Simulation summary

collision-limit rate theory on ωB97M-V//ωB97X-D3(BJ) run on AlCl3 + N2H4 → Al(NH2NH)Cl2 + HCl (gas-phase protonolysis) (remark: this method missed its lab check on rates; no saddle was found, and the real rate may be far lower; the pair may be trapped as a complex; a second search found a slower path, over a saddle) finished: log10 of an upper bound on the fraction of collisions that lead to reaction at 100 °C in the high-pressure limit = -6.0, log10 of an upper bound on the fraction of collisions that lead to reaction at 200 °C in the high-pressure limit = -4.8, log10 of an upper bound on the fraction of collisions that lead to reaction at 300 °C in the high-pressure limit = -4.0, log10 of an upper bound on the fraction of collisions that lead to reaction at 400 °C in the high-pressure limit = -3.4
collision-limit rate theory on ωB97M-V//ωB97X-D3(BJ) run on gas-phase formation of HfHCl3 and BH2Cl from HfCl4 and BH3 via ligand exchange (remark: not checked against measurements; no saddle was found, and the real rate may be far lower) finished: log10 of an upper bound on the fraction of collisions that lead to reaction at 100 °C in the high-pressure limit = -12.2, log10 of an upper bound on the fraction of collisions that lead to reaction at 200 °C in the high-pressure limit = -9.4, log10 of an upper bound on the fraction of collisions that lead to reaction at 300 °C in the high-pressure limit = -7.5, log10 of an upper bound on the fraction of collisions that lead to reaction at 400 °C in the high-pressure limit = -6.2
collision-limit rate theory on ωB97M-V//ωB97X-D3(BJ) run on gas-phase formation of Ta(CH3)4Cl and Al(CH3)2Cl from Ta(CH3)3Cl2 and Al(CH3)3 via ligand exchange (remark: not checked against measurements; no saddle was found, and the real rate may be far lower) finished: log10 of an upper bound on the fraction of collisions that lead to reaction at 100 °C in the high-pressure limit = -1.7, log10 of an upper bound on the fraction of collisions that lead to reaction at 200 °C in the high-pressure limit = -1.1, log10 of an upper bound on the fraction of collisions that lead to reaction at 300 °C in the high-pressure limit = -0.7, log10 of an upper bound on the fraction of collisions that lead to reaction at 400 °C in the high-pressure limit = -0.5
collision-limit rate theory on ωB97M-V//ωB97X-D3(BJ) run on the gas-phase oxidative addition Co(CO)3 + SiH4 → CoH(SiH3)(CO)3 (remark: this method missed its lab check on rates; no saddle was found, and the real rate may be far lower; one step's saddle wasn't found in DFT; may be far slower at low pressure; the bond is only partly broken in the product) finished: log10 of an upper bound on the fraction of collisions that lead to reaction at 400 °C in the high-pressure limit = -0.1
collision-limit rate theory on ωB97M-V//ωB97X-D3(BJ) run on gas-phase formation of NbBr4Cl and Al(CH3)2Br from NbBr5 and Al(CH3)2Cl via ligand exchange (remark: not checked against measurements; no saddle was found, and the real rate may be far lower) finished: log10 of an upper bound on the fraction of collisions that lead to reaction at 100 °C in the high-pressure limit = -0.2, log10 of an upper bound on the fraction of collisions that lead to reaction at 200 °C in the high-pressure limit = -0.2, log10 of an upper bound on the fraction of collisions that lead to reaction at 300 °C in the high-pressure limit = -0.2, log10 of an upper bound on the fraction of collisions that lead to reaction at 400 °C in the high-pressure limit = -0.2
collision-limit rate theory on ωB97M-V//ωB97X-D3(BJ) run on SiH2I + CH3I abstraction channel of the gas-phase SiH2I2 + CH3 reaction (remark: no saddle was found, and the real rate may be far lower; a second search found a slower path, over a saddle) finished: log10 of an upper bound on the fraction of collisions that lead to reaction at 100 °C in the high-pressure limit = -9.0, log10 of an upper bound on the fraction of collisions that lead to reaction at 200 °C in the high-pressure limit = -7.0, log10 of an upper bound on the fraction of collisions that lead to reaction at 300 °C in the high-pressure limit = -5.8, log10 of an upper bound on the fraction of collisions that lead to reaction at 400 °C in the high-pressure limit = -4.9
collision-limit rate theory on ωB97M-V//ωB97X-D3(BJ) run on the gas-phase ligand exchange IrH(CO)4 + AlCl3 → IrCl(CO)4 + AlHCl2 (remark: not checked against measurements; no saddle was found, and the real rate may be far lower; one step's saddle wasn't found in DFT) finished: log10 of an upper bound on the fraction of collisions that lead to reaction at 100 °C in the high-pressure limit = -20.4, log10 of an upper bound on the fraction of collisions that lead to reaction at 200 °C in the high-pressure limit = -16.0, log10 of an upper bound on the fraction of collisions that lead to reaction at 300 °C in the high-pressure limit = -13.1, log10 of an upper bound on the fraction of collisions that lead to reaction at 400 °C in the high-pressure limit = -11.1
collision-limit rate theory on ωB97M-V//ωB97X-D3(BJ) run on MoOCl3 + CH3OH → MoO(CH3O)Cl2 + HCl (gas-phase protonolysis) (remark: this method missed its lab check on rates; no saddle was found, and the real rate may be far lower) finished: log10 of an upper bound on the fraction of collisions that lead to reaction at 100 °C in the high-pressure limit = -0.6, log10 of an upper bound on the fraction of collisions that lead to reaction at 200 °C in the high-pressure limit = -0.8, log10 of an upper bound on the fraction of collisions that lead to reaction at 300 °C in the high-pressure limit = -0.9, log10 of an upper bound on the fraction of collisions that lead to reaction at 400 °C in the high-pressure limit = -0.9
collision-limit rate theory on ωB97M-V//ωB97X-D3(BJ) run on gas-phase formation of CuH and BH2I from CuI and BH3 via ligand exchange (remark: not checked against measurements; no saddle was found, and the real rate may be far lower; one step's saddle wasn't found in DFT) finished: log10 of an upper bound on the fraction of collisions that lead to reaction at 100 °C in the high-pressure limit = -12.7, log10 of an upper bound on the fraction of collisions that lead to reaction at 200 °C in the high-pressure limit = -10.0, log10 of an upper bound on the fraction of collisions that lead to reaction at 300 °C in the high-pressure limit = -8.2, log10 of an upper bound on the fraction of collisions that lead to reaction at 400 °C in the high-pressure limit = -7.0
collision-limit rate theory on ωB97M-V//ωB97X-D3(BJ) run on protolysis reaction AlCl3(g) + CH3CH(CH3)OH(g) → Al(CH3CH(CH3)O)Cl2(g) + HCl(g) (remark: this method missed its lab check on rates; no saddle was found, and the real rate may be far lower; the pair may be trapped as a complex) finished: log10 of an upper bound on the fraction of collisions that lead to reaction at 100 °C in the high-pressure limit = -2.9, log10 of an upper bound on the fraction of collisions that lead to reaction at 200 °C in the high-pressure limit = -2.6, log10 of an upper bound on the fraction of collisions that lead to reaction at 300 °C in the high-pressure limit = -2.5, log10 of an upper bound on the fraction of collisions that lead to reaction at 400 °C in the high-pressure limit = -2.4
collision-limit rate theory on ωB97M-V//ωB97X-D3(BJ) run on the gas-phase ligand exchange Al(CH3)2Cl + BH3 → AlH(CH3)2 + BH2Cl (remark: not checked against measurements; no saddle was found, and the real rate may be far lower) finished: log10 of an upper bound on the fraction of collisions that lead to reaction at 100 °C in the high-pressure limit = -9.7, log10 of an upper bound on the fraction of collisions that lead to reaction at 200 °C in the high-pressure limit = -7.6, log10 of an upper bound on the fraction of collisions that lead to reaction at 300 °C in the high-pressure limit = -6.1, log10 of an upper bound on the fraction of collisions that lead to reaction at 400 °C in the high-pressure limit = -5.1